First-principles data

Formula, Space group, Case, Theory, Remark, Result
reaction Mo(cyclo[CCHCHCHCHCH])* → Mo* + cyclo[CCHCHCHCHCH]* on Mo/Si-terminated tetragonal MoSi2(110), -, -, harmonic transition-state theory on RPBE//rev-vdW-DF2, DFT didn't follow the whole path, "log10 k_f(200 °C) in s⁻¹ -5.7; log10 k_f(300 °C) in s⁻¹ -2.5; log10 k_f(400 °C) in s⁻¹ -0.2; log10 of the reverse rate constant in s⁻¹ at 300 °C, per site at unit coverages 11.0"
N1 Zr1, Fm-3m, "Ir_N, element-rich limits at μ_i = μ_i(pure element) or where a vacancy formation energy reaches zero, other compounds neglected", r²SCAN, not checked against measurements, "Ir impurity formation energy in the Zr-rich limit, referenced to bulk Ir 2.73 eV; Ir impurity formation energy in the N-rich limit, referenced to bulk Ir 4.95 eV"
A-type La2O3, -, "Sr_La-H_i associate, charge 0, atom: O with 1 H at 0.98 Å, 5 La at 2.72 to 2.95 Å and 1 Sr at 2.97 Å, 1.0 Å from the defect", r²SCAN, -, ground-state Bader charge of O -1.40 e; shift in the QTAIM atomic charge of O from its value in the defect-free crystal 0.04 e
zinc on the aluminum site near the interface of a-Al2O3 on a-InGa3Zn2O8, -, "a-Al2O3 side, 0.7 Å from interface 1, site with 6 O nearest neighbors", HISS, one site in one model; shallow levels aren't counted, most stable defect charge state with the Fermi energy at the amorphous InGa3Zn2O8 valence-band edge 1 e; q at E_F = E_CBM of amorphous InGa3Zn2O8 -1 e
As1 Ga1, -, "Ga_As, total spin moment of 1 μB in the -1 charge state and 0 μB in the -2 charge state", DD-r²SCAN, such values missed their lab check, vertical emission energy for recombination of a conduction band electron with the defect in charge state -1 0.37 eV; vertical photoionization energy for electron emission from charge state -2 0.79 eV; vertical emission energy for radiative capture of a hole by the defect in charge state -2 0.56 eV; E_abs for hole photoemission to the valence band from q = -1 (vertical) 0.98 eV
sapphire (Al2O3), -, "C_Al-La_Al associate, charge -2, spin 1/2, about C1 symmetry, nucleus: O with 1 C at 1.43 Å and 3 Al at 1.89 to 2.07 Å, 1.43 Å from the atom with the most spin", r²SCAN on HSE06 geometries, in a test radical the isotropic part was over 25% off the all-electron value, a_iso(¹⁷O) -22.5 MHz; anisotropic part b of the ¹⁷O hyperfine interaction (A∥ = a_iso + 2b) -9.64 MHz
Ga2O3 with an amorphous structure, -, "O atom (bonded to 3 Ga; 3.19 Å from the defect) at interstitial H (charge -1; as a hydroxyl; nearest metals Ga at 2.4 Å, Ga at 2.4 Å, Ga at 2.9 Å, Ga at 3.3 Å and Ga at 3.4 Å)", r²SCAN, "not checked against measurements; a learned potential made the glass; metals trap two of the electrons; includes a lasting rearrangement of the glass; without the cell's charged background, about 0.2 eV higher per unit of positive charge; with the core hole its sign may differ", initial-state contribution to the O 1s binding energy shift from the average over O atoms in the defect-free film 0.36 eV; defect-induced initial-state shift in the O 1s binding energy of the same atom 0.28 eV
pristine Al(111) slab, -, "band of the Al-O stretch of O bonded to Al and Mo (mixed with the antisymmetric Al-O stretch of O bonded to three Al; one mode per cell) at the reacting site after the step MoO2Cl2 → MoOCl2* + O*, 1.1 nm² surface cell", r²SCAN+rVV10, such values missed their lab check in r2SCAN+rVV10; the product may have lower forms, harmonic vibrational frequency 641 cm-1
"uncovered (100) face of Si0.5Ge0.5, reconstructed into asymmetric dimers with primitive (2×2) periodicity", -, "Cl atom (bonded to Ta; Cl-Ta 2.25 Å) of intact adsorbed TaCl5, at a coverage of 0.82/nm²", r²SCAN ΔSCF on r²SCAN+rVV10 geometries, "not checked against measurements; one random arrangement of the alloy; partly dissociated, with a bond stretched by over 18%", "Cl 2p3/2 CLS, initial-state component, relative to Cl bonded to Ta in TaCl5(g), 5-atom mean 0.47 eV"
ferroelectric LiTaO3, R3c, Ca_Li, r²SCAN, -, number of unpaired electrons (q = +1) 0.0; number of unpaired electrons (q = 0) 1
the gas-phase oxidative addition Pt(CH3)2(cod) + N2H4 → Pt(CH3)2(NH2)2(cod), -, "cod: 1,5-cyclooctadiene", transition-state theory with Eckart tunneling on PBE0-D3(BJ)//ωB97X-D3(BJ), the same calculation in ωB97M-V missed its lab check on rates; spin-contaminated; may be far slower at low pressure, decadic logarithm of the reaction rate constant in cm³ per molecule per second at 100 °C in the high-pressure limit -51.4; decadic logarithm of the reaction rate constant in cm³ per molecule per second at 200 °C in the high-pressure limit -43.5; decadic logarithm of the reaction rate constant in cm³ per molecule per second at 300 °C in the high-pressure limit -38.3; decadic logarithm of the reaction rate constant in cm³ per molecule per second at 400 °C in the high-pressure limit -34.6
hydroxylated monoclinic HfO2(-111) with 2.3 terminal and 2.3 bridging OH/nm², -, "reaction O-H* + HfCl4 → O-HfCl3* + HCl (first ligand exchange), 1.31 nm² supercell", r²SCAN+rVV10, this method missed its lab check on barriers; other bonds change too, activation energy with respect to the adsorbed reactant 1.09 eV
one Cl atom on a suspended h-BN monolayer with a V_B whose 3 rim atoms are O-substituted, -, landing-site geometry, HSE06-D3(BJ) on r²SCAN+rVV10 geometries, -, "total magnetization 1 Bohr magnetons; calculated electronic bandgap at the Gamma point (periodic sheet, 71 atoms) 1.87 eV"
reaction Rh(EtCp)(chd)* → Rh(EtCp)* + chd* on Rh(111) precovered with 1.3 (EtCp) per nm², -, "1.57 nm² cell, chd: 1,3-cyclohexadiene", RPBE//rev-vdW-DF2, "a lower path may have been missed; only an estimate, as no saddle converged; the reactant is unbound in this method, so this means little", reaction barrier measured from the adsorbed reactant 3.62 eV
Mg1 O1, -, "Al_Mg-Ti_Mg associate, charge 0, spin 3/2, about C2v symmetry, nucleus: O with 1 Al at 1.99 Å and 5 Mg at 2.09 to 2.22 Å, 4.63 Å from the atom with the most spin, mean of 2 alike", r²SCAN on HSE06 geometries, in a test radical the isotropic part was over 25% off the all-electron value, a_iso(¹⁷O) -4.67 MHz; anisotropic part b of the ¹⁷O hyperfine interaction (A∥ = a_iso + 2b) -0.11 MHz
(111) surface of germanium with every outermost atom terminated by a single hydrogen atom, -, "etch step (*Ge)Ge(OH)3 + HF(g) → *GeH + GeF(OH)3(g) (HF breaking the last Ge-Ge back bond), cell area 1.25 nm²", transition-state theory on HSE06-D3(BJ)//r²SCAN+rVV10 with a ωB97M-V cluster correction, r2SCAN+rVV10 missed its lab check on barriers, "base-10 logarithm of the reaction rate in s⁻¹ per unoccupied site, starting from the gaseous reactant at 1 Torr and 25 °C -25.1; base-10 logarithm of the reaction rate in s⁻¹ per unoccupied site, starting from the gaseous reactant at 1 Torr and 250 °C -13.5; base-10 logarithm of the reaction rate in s⁻¹ per unoccupied site, starting from the gaseous reactant at 1 Torr and 600 °C -7.3; log base 10 of the per-second reaction rate constant of the adsorbed species at 25 °C -22.8; log base 10 of the per-second reaction rate constant of the adsorbed species at 250 °C -7.7; log base 10 of the per-second reaction rate constant of the adsorbed species at 600 °C 0.4"
GaN (P63mc) at a doping level of 1.2×10²¹ cm⁻³ (2.78% substitution of Ga by B), -, "periodically repeated neutral dopants, lattice constants fixed at the undoped r2SCAN values, no SOC", TASK on r²SCAN geometries, not checked against measurements, free-carrier-to-dopant ratio n_free/N_dop (carriers in host bands) 0.00
bare Ir(111), -, "ordered monolayer of the carboxylic acid C7H6O2 (R-COOH → RCOO* + ½ H2, R = phenyl)", rev-vdW-DF2, "not checked against measurements; a thicker slab probably binds a little more strongly; a small difference, which magnifies errors", energy change per molecule added on taking the packing density from 3.93 to 4.49 per nm² (negative if energy is released) -0.7 eV; energy change per molecule added on taking the packing density from 4.49 to 5.24 per nm² (negative if energy is released) -0.9 eV
Ge1 Ni1, Pnma, "cleavage along the (001) plane, isostructural with MnP, b axis shortest and c longest, split between layers 1.00 Å apart to give two germanium-terminated surfaces", r²SCAN+rVV10 on r²SCAN geometries, not checked against measurements, Griffith work of fracture after relaxation in a 1×1 in-plane cell (both fracture surfaces together) 3.71 J/m^2; sum of the unrelaxed surface energies of the two cleavage faces (γ_1 + γ_2) 3.95 J/m^2; maximum traction under rigid separation (estimated at the r2SCAN peak-traction opening) 24.4 GPa
an extra Ir atom in borosilicate glass with four B to 15 Si, -, "charge +1, Fermi level at mid-gap, mean over cells' lowest sites", r²SCAN, not checked against measurements; the glass is a bond-switching model, solution energy with bulk iridium as the reference state 5.90 eV; dissolution energy with respect to a free Ir atom -1.20 eV
zircon-type HfSiO4, -, "La_Hf, total spin moment of 1 μB in the 0 charge state and 0 μB in the -1 charge state", HISS, this method missed its lab check, (0/-) defect level above the top of the valence band 0.96 eV; (0/-) defect level below the bottom of the conduction band 7.25 eV
Si–Ge bond oxidation reaction between Si(OH)3-GeH3 (cluster representation of SiGe) and the aqueous H2O2/NH3 system, -, "3 additional explicit water molecules, 1 M preassociated etchant, stepwise oxidation", ωB97M-V/SMD//B3LYP-D4, this method missed its lab check; ωB97M-V's barriers for Ge and SiGe are far above those from measured etch rates, largest free energy barrier at 25 °C measured from the reactants or any preceding minimum 55.5 kJ mol⁻¹; log10(k_Eyring/s⁻¹) per bond at 25 °C with 1 mol/L pre-associated etchant 3.1
amorphous GaZnO_x (Ga/Zn = 5/1), -, "O atom (bonded to 2 Ga and 1 Zn at 1.83 to 1.92 Å), melt-quench model no. 8, without defects", LAK on r²SCAN geometries, such values missed their lab check; a learned potential made the glass, electric quadrupole coupling constant C_Q of the O-17 nucleus 5.09 MHz
Mg1 Se8 Zn7, F-43m, "Zr_Zn, ordered alloy, Wyckoff position 4b, coordinated by 4 Se at an average distance of 2.47 Å", HSE06, -, "zero-phonon transition energy for hole capture by the q = +1 defect 1.32 eV; reorganisation energy λ for hole capture by a centre of charge +1 0.33 eV; mean energy of the phonons coupled to hole capture by a centre of charge +1 25 meV; lower-bound Huang-Rhys factor for capture of a hole by the defect with charge +1 13.2; ΔE_b (classical, nonradiative hole capture, q = +1) 0.75 eV; emission maximum assuming radiative hole capture by a center of charge +1 0.99 eV"